First-principles data

compound; space group; system; method; remark; result
In2AlTeSe2; Cm, No. 8; -; r2SCAN+D3(BJ); -; m_h* (harmonic average over directions) 0.301 m_e
AuAgIn; I4mm, No. 107; Mg substituting for In, 11.1% Mg doping; optB88-vdW; -; mean density of states in a window of roughly ±0.4 eV centred on E_F 0.299 states/eV per atom
CuGaSn (11-20); R-3m, No. 166; thickness t = 10.7 Å; PBEsol; -; surface formation energy 0.8 J/m2
Ba2YAg3Bi4; P-4m2, No. 115; -; r2SCAN; -; "lattice constant a 5.027 Å; c-axis length 12.38 Å"
TaIrCo (10-10); P6_3/mmc, No. 194; thickness t = 11.0 Å; HSE06; doubtful: it includes the strain energy of another functional's geometry; surface formation energy 2.7 J/m2
Cs2KCr3Te6; C2/m, No. 12; -; HSE06; -; magnetization M 0.8 Bohr magnetons per atom
BiInS3; Pnma, No. 62; -; PBEsol; -; ΔH_f -0.5 eV/atom
LaHI2; -; neutral H vacancy in a sheet, 64-atom cell, from the pure elements; r2SCAN+D3(BJ)-ATM; doubtful: it includes the strain energy of another functional's geometry; defect formation enthalpy ΔH_f 1.1 eV
ScMnGe (100); P4/nmm, No. 129; thickness t = 9.5 Å; PBEsol; -; computed band gap 0.0 eV
CrHfAs2; P-3m1, No. 164; Mo substituting for Hf, substituted fraction x = 1/8; r2SCAN; -; "lattice constant a 3.691 Å; c-axis length 6.180 Å; mean dopant–neighbour distance over the 8 closest atoms 2.763 Å; ΔV/V (per-atom volumes) -1.417 %"
ordered Mg0.625Zn0.375O; P2/m, No. 10; neutral O vacancy (site 4 of 4), 32-atom supercell, elemental reference states; PBEsol; -; defect formation enthalpy ΔH_f 5.6 eV
AgCuZnSnSe4; I-4, No. 82; Bi substituting for Sn, substituted fraction x = 1/4; PBEsol; -; substitution energy 0.9 eV
Cu2Sb2S5; -; Cd substituting for Sb in a sheet, substituted fraction x = 1/8; PBEsol; -; mean density of states in a window of roughly ±0.4 eV centred on E_F 0.545 states/eV per atom
NbRhNi2; Pmmn; -; MACE-MPA-0 (machine-learned potential); -; mean atomic volume 13 Å³/atom
B4P3As; I-42m, No. 121; -; PBEsol; doubtful: it relaxed to a cell whose proportions differ from the given one's by over 8%; average electron effective mass 0.30 m_e
Sn4GeSe10; C2/m; -; rVV10; -; "mean density of states in a window of roughly ±0.4 eV centred on E_F 0.313 states/eV per atom; shear modulus (VRH average) 15.59 GPa; VRH Young's modulus 40.79 GPa; VRH Poisson's ratio 0.308"
CsPb2F5; I4/mmm, No. 139; neutral O interstitial, 32-atom supercell, elemental reference states; PBEsol+D3(BJ); doubtful: it includes the strain energy of another functional's geometry; defect formation enthalpy ΔH_f 1.0 eV
CoNi2Se4 (001); C2/m, No. 12; thickness t = 5.3 Å; PBEsol; -; vacuum work function 5.1 eV
La3Cu2Al3; P2_1/m, No. 11; Zn substituting for Al (9-fold site), substituted fraction x = 1/12; r2SCAN+SOC; doubtful: it includes the strain energy of another functional's geometry; substitution energy 0.2 eV
Zr4NiP (101); P4/mcc, No. 124; thickness t = 6.1 Å; HSE06; -; mean density of states in a window of roughly ±0.2 eV centred on E_F 0.731 states/eV per atom
La2FeAlO6; I4/m; (100) surface, 5.4 Å film; WC; not the ground state; electron affinity 3.9 eV
Sn2Ge3SeTe4; Cm; neutral Te vacancy (site 2 of 4), 30-atom cell, from the pure elements; rVV10; -; defect formation enthalpy ΔH_f 2.4 eV
HfVSi2O7; C2, No. 5; neutral O vacancy (site 2 of 4), 33-atom supercell, elemental reference states; HSE06; -; defect formation enthalpy ΔH_f 5.9 eV
WMo9; P4/mmm; (110) surface, 6.6 Å film; HSE06; doubtful; mean density of states in a window of roughly ±0.2 eV centred on E_F 0.575 states/eV per atom
FePtNi2; P4/mmm, No. 123; neutral Fe-on-Ni antisite defect, 32-atom supercell, elemental reference states; BEEF-vdW; doubtful: it includes the strain energy of another functional's geometry; defect formation enthalpy ΔH_f 0.1 eV
CuAg3Cd2Sn2Se8; C2, No. 5; -; PET-OMat-S (machine-learned potential); -; ΔH_f -0.4 eV/atom
alpha-tantalum (311); -; thickness t = 3.5 Å; HSE12s; -; mean density of states in a window of roughly ±0.2 eV centred on E_F 1.117 states/eV per atom
AgHg2GaTe4; I-42m, No. 121; P substituting for Te, substituted fraction x = 1/16; r2SCAN; -; substitution energy 1.0 eV
In7AlP8; Fmm2; -; PET-OMat-S+D3(BJ) (machine-learned potential); -; ΔH_f -0.2 eV/atom
TiTa2NbC4 (100); I-4m2, No. 119; thickness t = 4.4 Å; r2SCAN+SOC; doubtful; mean density of states in a window of roughly ±0.2 eV centred on E_F 0.430 states/eV per atom
CuZn2P2O8; P-1, No. 2; -; AM05; -; maximum spin magnetic moment on a single atom 0.569 μB
Na3Ce2C4O12F; P63/mmc; -; HISS; -; magnetization M 0.1 Bohr magnetons per atom